Simulation summary

V-Co-Zn compound VCo2Zn [#123] by r²SCAN → colour CIELAB (L*) 80, colour CIELAB (a*) 1, colour CIELAB (b*) -1, colour CIELAB (C*) 2
Ni5Cu2Ga [I4/mmm] by r²SCAN → formation energy -0.11 eV per atom
Ta-Nb-Pt compound TaNb14Pt [#65] by r²SCAN → elastic constant (C44) 62.6 GPa, elastic constant (C55) 36.2 GPa, elastic constant (C66) 22.0 GPa
thallium lead selenide Tl4PbSe3 [#130] by r²SCAN+rVV10 shifted to the HSE06 gap → refractive index at 589 nm (across c) 4.77, refractive index at 589 nm (along c) 4.94
Gd2H2BrCl3 [P3m1] by r²SCAN+rVV10 → magnetic moment 0.00 μB per atom
magnesium iron tungsten nitride MgFeW2N4 [#11] by HSE06 → computed band gap 0.36 eV
magnesium antimonide MgSb2 [#71] by r²SCAN+rVV10 → states at Fermi level with spin-orbit coupling 0.37 per eV per atom
Cs2MgBe2S4 [C2/m] by r²SCAN → electron effective mass 0.74 electron masses
MnMoS4 (manganese tetrathiomolybdate) [#187] by r²SCAN+rVV10 → formation energy -0.81 eV per atom
lanthanum tin telluride La2SnTe5 [#55] by r²SCAN+rVV10 → plasma frequency 1.76 eV, rms Fermi velocity 3.21 ×10⁵ m/s, resistivity times mean free path 59.2 ×10⁻¹⁶ Ω m², lowest plasma frequency 0.84 eV, highest plasma frequency 2.36 eV, resistivity times mean free path along best axis 32.3 ×10⁻¹⁶ Ω m²
tantalum iridium nitride Ta3IrN [#63] by r²SCAN → mean Bader basin volume (Ta) 13.6 Å³, mean Bader basin volume (Ir) 22.0 Å³, mean Bader basin volume (N) 9.8 Å³
Ag2TaNbO6 [P21212] by r²SCAN → electron density of states mass 1.7 m_e, effective density of conduction states at 300 K 5.4e+19 per cm³, distance to the next conduction band 0.00 eV, hole mass 6.9 m_e, hole density of states mass 9.3 m_e, effective density of valence states at 300 K 7.1e+20 per cm³
La2Pd3Ga [Fmmm] by r²SCAN → reflectance (450 nm) 47 %, reflectance (550 nm) 44 %, reflectance (633 nm) 49 %, reflectance (650 nm) 51 %
Zr6CN5 [#12] by r²SCAN → elastic constant (C11) 462 GPa, elastic constant (C12) 144 GPa, elastic constant (C13) 157 GPa, elastic constant (C22) 462 GPa, elastic constant (C23) 164 GPa, elastic constant (C33) 442 GPa
aluminum chromium oxide Al19CrO30 [#1] by HSE06 → computed band gap 5.71 eV
Sr3Y3ScTe8 [R-3m] by r²SCAN+rVV10 → bulk modulus 44 GPa
zirconium bismuth sulfide Zr8Bi2S [#12] by r²SCAN (remark: metallic, and in good metals electrons carry most of the heat) → bulk over shear modulus 2.16, longitudinal sound speed 4.68 km/s, transverse sound speed 2.50 km/s, mean sound speed 2.79 km/s, Debye temperature 293 K, minimum lattice thermal conductivity 0.67 W/(m K)
ZrTiAs2 [P63mc] by r²SCAN → interband ε2 (3 eV) 13, interband ε2 (5 eV) 9.1
CoSn2 (cobalt distannide) [#12] by r²SCAN → reflectance (450 nm) 51 %, reflectance (550 nm) 52 %, reflectance (633 nm) 51 %, reflectance (650 nm) 51 %
Na2NbReO6 [P21/c] by r²SCAN → sizes of spin moments (with spin-orbit coupling, Re) 0.54 μB
Sm2Fe2O3Se2 [#139] by r²SCAN → bulk modulus 92 GPa
Rb2GeS3 [#12] by r²SCAN+rVV10 → formation energy -1.12 eV per atom
Y-Mg-Au compound YMgAu [#189] by r²SCAN → states at the Fermi level per eV per atom of its element (Y 4d) 1.19, states at the Fermi level per eV per atom of its element (Au 5d) 0.060
La3Mg7Pt4 [C2/m] by r²SCAN → shear modulus 22.0 GPa, Young's modulus 59.6 GPa, Poisson ratio 0.36, density 7.28 g/cm³, hydrostatic bulk modulus 68.4 GPa, universal anisotropy index 0.84